DFT results

YGe (space group Pnma), antimony replacing germanium, 1 out of 16 by r²SCAN → energy of substitution 0.1 eV